We ran GGA-PBEsol on VAl4 in Im-3m and found that its formation enthalpy is 0.18 eV/atom. When NaAs3O4Br2 in Amm2 is calculated with r²SCAN, the formation enthalpy is -1.11 eV/atom. When Y2PdCu3Ga4 in P-4m2 is calculated with LDA (remark: doubtful: it includes the strain energy of another functional's geometry), the formation enthalpy is -0.56 eV/atom. When HgFeRh4Al2 in P4/mmm is calculated with r²SCAN, the formation enthalpy is -0.56 eV/atom. We ran LAK on antimonic oxide in C2/c (remark: doubtful: it includes the strain energy of another functional's geometry) and found that its formation enthalpy is -1.59 eV/atom. When it is measured, the formation enthalpy is -980.7 kJ/mol (298 K). When MgSnCl6 in P312 is calculated with MACE-MPA-0 (machine-learned potential), the formation enthalpy is -1.31 eV/atom. We ran WC on YAsS in Pnma (remark: doubtful: it includes the strain energy of another functional's geometry) and found that its formation enthalpy is -1.68 eV/atom. When SrAg2GeS3Se in P2_1 is calculated with GGA-PBEsol, the formation enthalpy is -0.73 eV/atom. We ran SevenNet-l3i5 (machine-learned potential) on ordered Mg1.5Zn0.25Cd0.25RhSi in Cm and found that its formation enthalpy is -0.47 eV/atom. We ran r2SCAN+SOC on Sr2RuAgZn6 in C2/m (remark: doubtful: it includes the strain energy of another functional's geometry) and found that its formation enthalpy is -0.13 eV/atom. When Cu3AsSeS3 in Amm2 is calculated with vdW-DF2 (remark: doubtful: it includes the strain energy of another functional's geometry), the formation enthalpy is -0.16 eV/atom. We ran r²SCAN on TeSe3O in P1 (remark: doubtful: it includes the strain energy of another functional's geometry) and found that its formation enthalpy is -0.21 eV/atom.